Calculated properties

1. Sc3AlGa2N6 (C2/m): PBE bulk modulus 207 GPa
2. Ag3Cu3Sn2 (Pm): PET-OMAD-S (machine-learned potential) bulk modulus 100 GPa
3. LaScTa2O8 (C2): LDA bulk modulus 164 GPa
4. CsFe2SiAs (I4mm): MACE-MPA-0 (machine-learned potential) bulk modulus 41 GPa
5. Cs3Rb2Ca2As3 (Imm2): PBE bulk modulus 17 GPa
6. Si8GeCSn6 (Amm2): GFN1-xTB (tight binding) bulk modulus 79 GPa
7. LiMg3 (Fm-3m): LDA bulk modulus 34 GPa
8. ZrSi2GeO8 (P2/m): MACE-MPA-0 (machine-learned potential) bulk modulus 236 GPa